When Li3In3Ga2Nb4O8 (space group P-3) is calculated with DFT (r2SCAN), the energy relative to competing phases is 26 meV/atom.
When tetragonal Sc2Hf5NbN8 (space group I4/mmm) is calculated with DFT (r2SCAN), the energy relative to competing phases is 39 meV/atom and the DOS at the Fermi level is 0.30 per eV per atom.
When orthorhombic Y3Bi5O8I8 (space group Cmm2) is calculated with r2SCAN+rVV10 (remark: with spin-orbit coupling), the energy relative to competing phases is 46 meV/atom.
When rhombohedral BiRh4Te7 (space group R3) is calculated with DFT (r2SCAN) (remark: with spin-orbit coupling), the energy relative to competing phases is 32 meV/atom.
We ran DFT (r2SCAN) on monoclinic CsCa3Ir (space group P2_1/c) (remark: with spin-orbit coupling) and found that its energy relative to competing phases is 102 meV/atom.
When triclinic CrTa2Re2O15 (space group P-1) is calculated with r2SCAN+rVV10, the energy relative to competing phases is 30 meV/atom.
We ran DFT (r2SCAN) on rhombohedral LiPrCo26Ni14Al4B12 (space group R3m) and found that its energy relative to competing phases is 42 meV/atom and its DOS at the Fermi level is 0.61 per eV per atom.
We ran DFT (r2SCAN) on triclinic Li6Mg6In6Te17Se (space group P1) and found that its energy relative to competing phases is 21 meV/atom and its cohesive energy per atom is 2.97 eV atom⁻¹.
When rhombohedral Ba4Al6O13 (space group R32) is calculated with DFT (r2SCAN), the energy relative to competing phases is 13 meV/atom.
When trigonal Li3Ti3Mo4Si4N16 (space group P3m1) is calculated with DFT (r2SCAN), the energy relative to competing phases is 32 meV/atom, the cohesive energy per atom is 5.71 eV atom⁻¹ and the DOS at the Fermi level is 0.06 per eV per atom.
When hexagonal HgMoTe2 (space group P6_3/mmc) is calculated with r2SCAN+rVV10 (remark: with spin-orbit coupling), the energy relative to competing phases is 50 meV/atom.
We ran DFT (r2SCAN) on monoclinic Ca2Pt(OH)2S2 (space group C2/m) and found that its energy relative to competing phases is 59 meV/atom.
We ran r2SCAN+rVV10 on monoclinic MgZnAs2 (space group P2_1/c) and found that its energy relative to competing phases is 81 meV/atom.
When HfNb9C2P7SBr (space group R3m) is calculated with r2SCAN+D4, the energy relative to competing phases is 31 meV/atom and the DOS at the Fermi level is 0.24 per eV per atom.
We ran DFT (r2SCAN) on rhombohedral Al8C3N4 (space group R3m) and found that its energy relative to competing phases is 69 meV/atom.
We ran DFT (r2SCAN) on trigonal Sr3Pr4O9 (space group P-3m1) and found that its energy relative to competing phases is 20 meV/atom.
When monoclinic ScZr5ZnSb (space group C2) is calculated with r2SCAN+rVV10, the energy relative to competing phases is 79 meV/atom and the DOS at the Fermi level is 1.01 per eV per atom.
When triclinic W5TcAs12 (space group P-1) is calculated with DFT (r2SCAN), the energy relative to competing phases is 41 meV/atom, the cohesive energy per atom is 4.55 eV atom⁻¹ and the DOS at the Fermi level is 0.37 per eV per atom.
When VO2 (space group Pbca) is calculated with DFT (r2SCAN), the energy relative to competing phases is 33 meV/atom.
We ran r2SCAN+rVV10 on Sr2PdBON (space group P4/nmm) and found that its energy relative to competing phases is 24 meV/atom.
We ran DFT (r2SCAN) on tetragonal BaMgGe (space group P4/nmm) and found that its energy relative to competing phases is -102 meV/atom and its DOS at the Fermi level is 0.08 per eV per atom.
When cubic ScTc2 (space group Fd-3m) is calculated with DFT (r2SCAN), the energy relative to competing phases is 35 meV/atom.
When triclinic Ba8Sr8Ca7GdMo8O47N (space group P1) is calculated with DFT (r2SCAN), the energy relative to competing phases is 16 meV/atom.
When tetragonal Ca4Be3(SeO4)F12 (space group P-4m2) is calculated with r2SCAN+rVV10, the energy relative to competing phases is 11 meV/atom.
We ran r2SCAN+U on rhombohedral HfVO3 (space group R-3) and found that its energy relative to competing phases is 61 meV/atom.
We ran DFT (r2SCAN) on trigonal CuSc7Zr8N16 (space group P-3m1) and found that its energy relative to competing phases is 30 meV/atom and its DOS at the Fermi level is 0.19 per eV per atom.
When trigonal Mg3Ga10As12 (space group P3m1) is calculated with DFT (r2SCAN), the energy relative to competing phases is 43 meV/atom.
When triclinic Ca20Si8O33(CO3)3 (space group P1) is calculated with DFT (r2SCAN), the energy relative to competing phases is 45 meV/atom and the cohesive energy per atom is 6.13 eV atom⁻¹.
We ran r2SCAN+rVV10 on hexagonal MgTe (magnesium telluride) (space group P6_3/mmc) and found that its energy relative to competing phases is 27 meV/atom.
We ran DFT (r2SCAN) on orthorhombic MgSi2O5 (space group Pbcn) and found that its energy relative to competing phases is 119 meV/atom.
When Sr6CrTi5IrV11O48 (space group P1) is calculated with DFT (r2SCAN), the energy relative to competing phases is 12 meV/atom.
We ran DFT (r2SCAN) on tetragonal Pa3Si (space group I4/mmm) (remark: with spin-orbit coupling) and found that its energy relative to competing phases is 54 meV/atom.